## TiAu3Zn2 (P4/mmm)
SCAN+rVV10 results
net magnetic moment μ: 0.16 μ_B/atom

## Mn2Ga2Si(10-10) (P-3m1), 10.4 Å thick
vdW-DF-cx results
remark: doubtful: it includes the strain energy of another functional's geometry
surface formation energy: 2.05 J m-2

## SrTiN2, (100) film, ca. 10 Å thick
HISS+SOC results
E_vac − E_VBM: 4.26 eV

## Mg3NiO4 (Pm-3m), Bi_Ni center, 1 out of 8
DFT-r2SCAN results
substitution energy E_sub: 5.05 eV

## Nb2WCN2 (P-6m2)
PET-MAD-S 1.6 (machine-learned potential) results
remark: without LO-TO splitting
highest Γ-point phonon frequency: 723 cm-1

## ZrPdSi (Pnma), neutral V_Si center, 24-atom cell, chemical potentials of the pure elements
DFT-HSE06 results
remark: doubtful: it includes the strain energy of another functional's geometry
E_form: 3.70 eV

## MnFeCo2Ni4 (C2/m), Re_Mn center, 1 out of 4
DFT-PBEsol results
substitution energy E_sub: 0.13 eV

## NbW (Cmmm), (010) surface, 6.8 Å film
DFT-PBEsol results
vacuum work function: 4.76 eV

## Ru2RhPt (P4mm), neutral Pt_Rh center, 32-atom cell, chemical potentials of the pure elements
vdW-DF-cx results
remark: doubtful: it includes the strain energy of another functional's geometry
E_form: -0.18 eV

## Ti4RuPd(101) (P4/mmm), 5.8 Å thick
MACE-MPA-0 (machine-learned potential) results
surface formation energy: 2.20 J m-2

## NiAu7 (Fm-3m), neutral Au_i center, Ni-rich environment, 32 atoms per supercell
MACE-MPA-0 (machine-learned potential) results
E_form: 1.76 eV

## SrCa2Ir(001) (Cmcm), 13.8 Å thick
r²SCAN+SOC results
vacuum work function: 2.77 eV

## V2Se3 (P21/m)
PET-OMat-S (machine-learned potential) results
G_VRH: 31.10 GPa
modulus of elasticity (Hill average): 72.88 GPa
Poisson's ratio from the Hill-averaged bulk and shear moduli: 0.172
polycrystalline longitudinal sound velocity: 3.606 km s⁻¹
polycrystalline transverse sound velocity: 2.271 km s⁻¹
θD from the mean sound velocity: 280.6 K

## hR24-tungsten triboride (R-3m), P_B center, 1 out of 24
DFT-r2SCAN results
DOS near EF (about ±0.4 eV): 0.151 states/eV per atom

## Sc2ZrAlC (P4/mmm)
WC results
computed bandgap energy: 0.00 eV

## iron(II) molybdate (FeMoO4) (F-43m)
SOGGA results
DOS near EF (about ±0.4 eV): 0.386 states/eV per atom
spin polarisation of the electronic states near the Fermi level: -100 %
maximum local spin moment: 3.496 Bohr magnetons

## Y2Zn3Ge (Fmmm), neutral Ne_i center, 36-atom supercell
DFT-r2SCAN results
DOS near EF (about ±0.4 eV): 0.432 states/eV per atom

## Ca4Sb2S (I-42d)
DFT-HSE06 results
a: 9.147 Å
c: 9.523 Å

## Ir2Rh7 (P-31m), Pt substituting for Ir, 1 in 6
DFT-PBEsol results
DOS near EF (about ±0.4 eV): 1.275 states/eV per atom

## Ta3NbMn2(101) (P4/mmm), 11.7 Å thick
DFT-HSE06 results
vacuum work function: 3.98 eV

## Y3PO3 (P-1)
DFT-HSE06 results
computed largest spacing between adjacent energy levels near the Fermi level: 2.093 eV
computed energy of the lowest unoccupied state relative to the highest occupied state: 2.093 eV

## Sr5CaNi3Si9 (Amm2)
SevenNet-l3i5 (machine-learned potential) results
formation energy referenced to the P-62m phases of Ca2NiSi3 and Sr2NiSi3: -3.862 meV per atom

## BaRhPdSb2(100) (P4/nmm), 4.7 Å thick
r²SCAN+D3(BJ)+SOC results
vacuum work function: 3.33 eV

## CsAuC2(110) (P4/mmm), 13.4 Å thick
DFT-PBEsol results
electron affinity: 2.89 eV

## SrCuGe (I41md)
optB88-vdW results
DOS near EF (about ±0.2 eV): 0.478 states/eV per atom

## VW2B2 (P4/mbm)
SOGGA11 results
DOS near EF (about ±0.4 eV): 0.459 states/eV per atom

## VCr3Ru4 (Im-3m)
DFT-r2SCAN results
DOS near EF (about ±0.4 eV): 1.107 states/eV per atom
spin polarisation of the electronic states near the Fermi level: 79.81 %
maximum local spin moment: 2.688 Bohr magnetons

## Heusler MnCo2Ge, Pt_Mn center, 1 out of 8
DFT-r2SCAN results
remark: doubtful: the average over energy may be far from the value at the Fermi level itself, and can even change the other way
DOS near EF (about ±0.4 eV): 0.364 states/eV per atom
spin polarisation of the electronic states near the Fermi level: 49.39 %

## BaSr5O6 (C2/m), H substituting for O (site 1 of 2), 1 in 18
DFT-HSE06 results
computed largest spacing between adjacent energy levels near the Fermi level: 4.296 eV
computed energy of the lowest unoccupied state relative to the highest occupied state: 0.000 eV

## CoPdSb2 (P-3m1)
DFT-PBEsol results
volume per atom: 18.1 A^3/atom

## Cu3In2(0001) (P-3m1), 5.4 Å thick
DFT-r2SCAN results
⟨dNN⟩: 2.565 Å
film thickness measured between the outermost atomic centers: 3.797 Å
minimum distance between any two atoms: 2.540 Å

## Sr2MnReSi2 (P-4m2)
DFT-HSE06 results
DOS near EF (about ±0.4 eV): 0.457 states/eV per atom
spin polarisation of the electronic states near the Fermi level: 6.36 %
maximum local spin moment: 3.801 Bohr magnetons